Simulation summary

r2SCAN run on rhombohedral GaTlF₆ (R3̄), Al on the Ga site (Al_Ga), 1 in 4 (remark: doubtful) finished: substitution energy E_sub = -3.8 eV
PBEsol run on orthorhombic InHf₃N (Cmcm), Sn on the In site (Sn_In), 1 in 6 finished: substitution energy E_sub = -0.5 eV
rev-vdW-DF2 run on tetragonal Rh₄MgCa₂As₃ (P4̄m2), Bi on the As site (Bi_As) (4-fold site), 1 in 12 (remark: doubtful: it includes the strain energy of another functional's geometry) finished: substitution energy E_sub = 0.2 eV
MACE-MPA-0 (machine-learned potential) run on trigonal NbS (P3̄m1), Co on the Nb site (Co_Nb), 1 in 18 finished: substitution energy E_sub = 1.2 eV
HSE06 run on Ti2Ag (I4/mmm), Sn substituting for Ti, 1 in 18 finished: substitution energy E_sub = -0.2 eV
PBEsol run on tetragonal GaMgBa (P4/nmm), Ca on the Mg site (Ca_Mg), 1 in 8 finished: substitution energy E_sub = 0.3 eV
r2SCAN run on orthorhombic Al₃NP₂ (Imm2), O on the N site (O_N), 1 in 9 finished: substitution energy E_sub = -1.8 eV
OFR2 run on orthorhombic SnV₁₂Ge₃ (Pmmm), As on the Ge site (As_Ge) (site 2 of 2), 1 in 6 (remark: doubtful: it includes the strain energy of another functional's geometry) finished: substitution energy E_sub = -0.5 eV
MACE-MPA-0 (machine-learned potential) run on cubic AlPt₇ (Fm3̄m), Ge on the Al site (Ge_Al), 1 in 4 finished: substitution energy E_sub = 1.6 eV
HSE06 run on Mo2SnS6 (P3m1), Fe substituting for Mo (site 1 of 2), 1 in 8 (remark: doubtful: it includes the strain energy of another functional's geometry) finished: substitution energy E_sub = 3.5 eV
MACE-MPA-0 (machine-learned potential) run on TiNi2Si3 (I4/mmm), Zn substituting for Ni (5-fold site), 1 in 16 finished: substitution energy E_sub = 2.6 eV
PET-MAD-S 1.6+D3(BJ) (machine-learned potential) run on RbHS (R3m), K substitutional on Rb, sublattice concentration 1/12 finished: substitution energy E_sub = 0.0 eV
SOGGA11 run on rhombohedral TiIn₃Y₃S₈ (R3̄m), Se on the S site (Se_S) (5-fold site), 1 in 16 finished: substitution energy E_sub = 0.1 eV
PBEsol run on anti-ThCr2Si2-type La₂BiO₂, Al substituting for Bi, site fraction 1/5 finished: substitution energy E_sub = 2.1 eV
r2SCAN+D3(BJ) run on trigonal Ga₃In₅Se₈ (P3m1), Zn on the In site (Zn_In) (site 5 of 5), 1 in 15 finished: substitution energy E_sub = 0.8 eV
r2SCAN+SOC run on rhombohedral Ti₃NbHfC₅ (R3m), Zr on the Ti site (Zr_Ti) (site 3 of 3), 1 in 12 (remark: doubtful: it includes the strain energy of another functional's geometry) finished: substitution energy E_sub = 0.3 eV
r2SCAN+rVV10 run on tetragonal Co₂MnSi (P4/mmm), Al on the Si site (Al_Si), 1 in 8 finished: substitution energy E_sub = 0.1 eV
vdW-DF-C09 run on tetragonal AgZr₂Se₄ (I4₁/amd), Au on the Ag site (Au_Ag), 1 in 4 (remark: doubtful: it includes the strain energy of another functional's geometry) finished: substitution energy E_sub = 0.6 eV
r2SCAN+rVV10 run on rhombohedral InTl₂YBr₆ (R3), Pb on the In site (Pb_In), 1 in 4 finished: substitution energy E_sub = 0.6 eV
PBEsol run on orthorhombic MgCa₂Se₃ (Immm), P on the Se site (P_Se) (site 2 of 2), 1 in 15 finished: substitution energy E_sub = 2.9 eV
PBEsol run on Pt5Sn2 (P4/mmm), Ni substituting for Pt (12-fold site), 1 in 20 finished: substitution energy E_sub = 0.1 eV
r2SCAN run on tetragonal Sn₃AgPd₁₂ (P4/mmm), Bi on the Sn site (Bi_Sn) (site 1 of 2), 1 in 6 finished: substitution energy E_sub = 1.0 eV
PBEsol run on orthorhombic Ni₄Pt₃Co₂Fe₃ (Pmm2), Pd on the Ni site (Pd_Ni) (next to 4 Fe, 2 Ni and 6 Pt), 1 in 16 finished: substitution energy E_sub = 0.2 eV
PBEsol run on moncheite (PtTe₂), Hf on the Pt site (Hf_Pt), 1 in 9 finished: substitution energy E_sub = 0.1 eV
PET-OMAD-S (machine-learned potential) run on rock-salt TiN (Fm-3m), Ga substituting for Ti, 1 in 16 finished: substitution energy E_sub = 4.2 eV
r2SCAN run on monoclinic Bi₂CaRa₂ (Cc), Cs on the Ra site (Cs_Ra) (5-fold site), 1 in 12 finished: substitution energy E_sub = 1.8 eV
PBEsol run on triclinic Zr₂Hf₂C₃ (P1̄), O on the C site (O_C) (next to 3 Hf and 3 Zr), 1 in 12 finished: substitution energy E_sub = -3.7 eV
optB88-vdW run on chalcopyrite GaAgS₂ (I4̄2d), Cu on the Ag site (Cu_Ag), 1 in 8 (remark: doubtful: it includes the strain energy of another functional's geometry) finished: substitution energy E_sub = -0.1 eV
PET-MAD-S 1.6 (machine-learned potential) run on trigonal SnHfTe₄ (P3m1), Al on the Sn site (Al_Sn), 1 in 4 (remark: doubtful: it includes the strain energy of another functional's geometry) finished: substitution energy E_sub = -0.6 eV
r2SCAN run on MoAl4 (Cm), Ga substituting for Al (site 6 of 7), 1 in 24 finished: substitution energy E_sub = 0.0 eV
TM run on monoclinic TaMg₂N₃ (C2/m), Sn on the Ta site (Sn_Ta), 1 in 6 (remark: doubtful: it includes the strain energy of another functional's geometry) finished: substitution energy E_sub = 5.1 eV
SOGGA11 run on CaTaAs2 (R-3m), La substituting for Ca, 1 in 7 (remark: doubtful: it includes the strain energy of another functional's geometry) finished: substitution energy E_sub = -0.9 eV